PtNi2 in C2/m by PBE => calculated band gap 0.00 eV
BN in F-43m by HSEsol => calculated band gap 5.68 eV; vs observed: band gap = 6.0 eV (cubic (zincblende), indirect)